Calculated properties

Calculations on the reaction SiMe3(NHSiMe3) → hmds* + H* (by N-H scission; SiMe3(NHSiMe3) = hexamethyldisilazane) on bare Cu(111) (0.88 nm² cell) with r2SCAN+rVV10 (remark: crowded by its periodic images) yield a N–H separation at the saddle point for the bond that breaks of 1.66 angstrom and a lower bound on the imaginary frequency of the transition state of 1051 cm⁻¹.
With HSE06, we obtain for Te_S defect in a free-standing 1T-PtS2 monolayer (remark: such sites, shapes and spins missed their lab check) a M_tot (spin only, q = -1) of 1 μB, a separation between the Te atom and its closest neighbour, Pt, for q = -1 of 2.62 angstrom and a Te Bader charge, charge state -1 of 0.27 e.
With LDA, we obtain for monoclinic (P21/c) ZrO2 with C on 3.12% of the cation sites (stress-free, one quasi-random Zr31CO64 cell) (remark: not checked against measurements) an energy referenced to the polar Pca21 structure of -40.5 meV per formula unit.
With ωB97M-V/SMD//B3LYP-D4, we obtain for SiH(SiH3)2-SiH3 + HF + H3O⁺ (aqueous Si–Si cleavage, Si cluster model) (with 3 additional explicit waters, etchant as a preformed complex at 1 M, direct adduct-free alternative to the lowest pathway located) (remark: this method missed its lab check) a ΔG‡ at 25 °C (maximum rise in G from the reactants or any prior minimum) of 148.2 kJ mol⁻¹.